Computed values

formula; symmetry; functional; volume [Å³ per atom]
monoclinic Cd₃BiClI₂; No. 6; DFT (PBEsol); 38.6